Calculated properties

When Ti4Mo2Al3C3 in C2/c, No. 15 is calculated with r2SCAN, the shortest Mo–C distance is 2.07 Å, the shortest Ti–C distance is 2.10 Å and the shortest Mo–Al distance is 2.80 Å.
We ran r2SCAN on V5Mo4Rh in P4/mmm, No. 123 and found that its volume per atom is 14.2 Å3/atom.
When LiPa2TaO8 in Cmmm, No. 65 is calculated with r2SCAN shifted to the HSE06 gap, the refractive index extrapolated to infinite wavelength is 2.08, the optical dielectric constant is 4.33, the optical constant n at 589 nm is 2.13, the long-wavelength birefringence is 0.182, the refractive-index anisotropy at 589 nm is 0.195 and the constringence is 29.
We ran r2SCAN on Li2CaOsO6 in P2_1/c, No. 14 and found that its formation energy is -1.84 eV/atom.